Crystal & Space group & Method & Result \\
\hline
triclinic C$_{8}$H$_{9}$NO & P$\bar{1}$ & r2SCAN + SOC & spin splitting ΔE$_{VB}$ 0.00 meV; spin-splitting coefficient α$_{VB}$ 0.00 eV Å; CB spin splitting 0.00 meV; conduction-band spin-splitting coefficient α 0.00 eV Å \\
tetragonal HgBeSe$_{2}$ & P$\bar{4}$m2 & r2SCAN + SOC & spin splitting ΔE$_{VB}$ 0.00 meV; spin-splitting coefficient α$_{VB}$ 0.08 eV Å; CB spin splitting 0.00 meV; conduction-band spin-splitting coefficient α 0.25 eV Å \\
monoclinic C$_{2}$H$_{8}$NO$_{2}$P & P2$_{1}$/c & r2SCAN + SOC & spin splitting ΔE$_{VB}$ 0.00 meV; spin-splitting coefficient α$_{VB}$ 0.00 eV Å; CB spin splitting 0.00 meV; conduction-band spin-splitting coefficient α 0.00 eV Å \\
Ta2FeNiSn2 & I-42d & r2SCAN + SOC & spin splitting ΔE$_{VB}$ 35 meV; CB spin splitting 2 meV \\
C18H11IN2O & P-1 & r2SCAN + SOC & spin splitting ΔE$_{VB}$ 0.00 meV; spin-splitting coefficient α$_{VB}$ 0.00 eV Å; CB spin splitting 0.00 meV; conduction-band spin-splitting coefficient α 0.00 eV Å \\
triclinic Na$_{4}$TeO$_{5}$ & P$\bar{1}$ & r2SCAN + SOC & spin splitting ΔE$_{VB}$ 0.00 meV; spin-splitting coefficient α$_{VB}$ 0.00 eV Å; CB spin splitting 0.00 meV; conduction-band spin-splitting coefficient α 0.00 eV Å \\
RuSe2Br6 & C2/m & r2SCAN + SOC & spin splitting ΔE$_{VB}$ 0.00 meV; spin-splitting coefficient α$_{VB}$ 0.00 eV Å; CB spin splitting 0.00 meV; conduction-band spin-splitting coefficient α 0.00 eV Å \\
YMgNpO6 & P-31c & r2SCAN + SOC & spin splitting ΔE$_{VB}$ 0.00 meV; spin-splitting coefficient α$_{VB}$ 0.00 eV Å; CB spin splitting 0.00 meV; conduction-band spin-splitting coefficient α 0.00 eV Å \\